When a Zn atom (bonded to 4 O at 1.91 to 1.98 Å) in non-crystalline InGaZnO4 formed by cooling at 3 kelvin per picosecond (non-defective cell, melt-quench realization 8) is calculated with HSE06 on r2SCAN geometries (remark: such values missed their lab check; a learned potential made the glass), the ⁶⁷Zn C_Q is 16.7 MHz.